{"formula": "KCN5O2", "sg": "Cc", "xc": "HSE06", "mean separation ⟨d⟩ between potassium and its 8 closest neighbors [Å]": 3.019}
{"formula": "wurtzite-stannite copper zinc tin sulfide", "case": "Cl_S (site 3 of 3), site fraction 1/16", "xc": "r2SCAN", "net spin magnetic moment per cell [μ_B]": 1, "largest local magnetic moment (spin contribution) [μ_B]": 0.165}
{"formula": "WPd12In3", "sg": "P4/mmm", "xc": "PBEsol", "D(E) averaged from about 0.4 eV below to about 0.4 eV above EF [states/eV per atom]": 0.537}
{"formula": "ZrBrCl", "sg": "P21/m", "case": "sheet, 2 layers", "xc": "rVV10", "remark": "doubtful", "electron effective mass m* [mₑ]": 0.51}
{"formula": "SrAg2Al2", "sg": "I4/mmm", "case": "(100)-oriented surface, 6.5 Å thick", "xc": "HISS", "D(E) averaged from about 0.2 eV below to about 0.2 eV above EF [states/eV per atom]": 0.345}
{"formula": "La5Ag4Al", "sg": "P4/mmm", "xc": "BEEF-vdW", "D(E) averaged from about 0.4 eV below to about 0.4 eV above EF [states/eV per atom]": 1.092}
{"formula": "Al4AsSb3", "sg": "I-42m", "xc": "rev-vdW-DF2", "calculated largest Eg near the Fermi energy [eV]": 1.030, "calculated highest occupied to lowest unoccupied eigenvalue gap [eV]": 1.030}
{"formula": "CdZn4S3Te2", "sg": "Imm2", "case": "(100)-oriented surface, 8.1 Å thick", "xc": "HISS+SOC", "calculated direct band gap [eV]": 2.688}
{"formula": "Cu2InGaSe4", "sg": "I-42m", "case": "Zn_Ga, site fraction 1/4", "xc": "HSE06", "remark": "doubtful: it includes the strain energy of another functional's geometry", "substitutional energy [eV]": 0.7}
{"formula": "WMoSSe3", "sg": "Pmm2", "case": "Cl_S, site fraction 1/8", "xc": "mBEEF", "remark": "doubtful: it includes the strain energy of another functional's geometry", "substitutional energy [eV]": 1.2}
{"formula": "CaHSBr", "sg": "P63mc", "case": "(11-20) surface, 4.3 Å film", "xc": "r²SCAN+SOC", "electron affinity (EA) [eV]": 2.3}
{"formula": "Ag2Bi2O2SSe", "sg": "P4mm", "case": "Te_Se, site fraction 1/4", "xc": "r²SCAN+D3(BJ)", "calculated largest Eg near the Fermi energy [eV]": 0.778, "calculated highest occupied to lowest unoccupied eigenvalue gap [eV]": 0.778}